Simulation summary

DFT-HSE06 run on ZrMo₂N (#129) finished: ΔEf = -0.9 eV atom⁻¹
DFT-PBEsol run on AlIn₂Te₂S₂ (#8) finished: ΔEf = -0.5 eV atom⁻¹
MACE-MPA-0+D3(BJ) (machine-learned potential) run on ordered La₂Se₀.₇₅S₂.₂₅ (#6) finished: ΔEf = -2.3 eV atom⁻¹
SevenNet-0 (machine-learned potential) run on TiWIrAl₃ (#38) finished: ΔEf = -0.6 eV atom⁻¹